{"formula": "amorphous In-Ga-Zn oxide (In:Ga:Zn = 2:2:1)", "case": "In atom (bonded to 6 O at 2.16 to 2.34 Å), defect-free, quenched sample 5", "xc": "r2SCAN with semicore states", "remark": "such values missed their lab check, which had only other elements; a learned potential made the glass", "C_Q(¹¹⁵In) [MHz]": 158}
{"formula": "the gas-phase dissociation GeH3(NHtBu) → GeH2(NHtBu) + H", "xc": "PBE0-D3(BJ)//ωB97X-D3(BJ)", "remark": "not checked against measurements", "D_0 [eV]": 3.24}